Computed values

When CF₄/monolayer WSe₂, freestanding (coverage 0.66 × 10¹⁴ cm⁻², molecular state) is calculated with HSE06-D3//r2SCAN+rVV10 (remark: not checked against measurements), the adsorption energy (negative if bound) is -0.18 eV.